First-principles data

According to detailed balance with unit sticking on rev-vdW-DF2, HCl adsorbed on the Mo (321) facet (remark: this method missed its lab check on binding energies; some starts fell apart, so it may be short-lived) has a log10 k_des (s⁻¹) at 200 °C of 10.5, a log10 k_des (s⁻¹) at 300 °C of 11.2 and a log10 k_des (s⁻¹) at 400 °C of 11.6.
According to detailed balance with unit sticking on optB88-vdW//rev-vdW-DF2, Si-terminated hexagonal MoSi2(10-11) with adsorbed MoO2 (remark: the same calculation in rev-vdW-DF2 missed its lab check on binding energies) has a log10 k_des (s⁻¹) at 200 °C of -44.6, a log10 k_des (s⁻¹) at 300 °C of -33.5 and a log10 k_des (s⁻¹) at 400 °C of -25.8.
According to detailed balance with unit sticking on optB88-vdW//rev-vdW-DF2, Al(acac)(CH3)2(ads) on Ru(10-15) (acac: acetylacetonate) (remark: the same calculation in rev-vdW-DF2 missed its lab check on binding energies; some starts fell apart, so it may be short-lived) has a log10 k_des (s⁻¹) at 200 °C of -8.6, a log10 k_des (s⁻¹) at 300 °C of -3.6 and a log10 k_des (s⁻¹) at 400 °C of 0.0.